First-principles data

ωB97X-D3(BJ) gives gaseous NbF4Cl⁻ (doublet, anion of: chlorotetrafluoroniobium) a largest F-Nb-F angle of 127 degrees.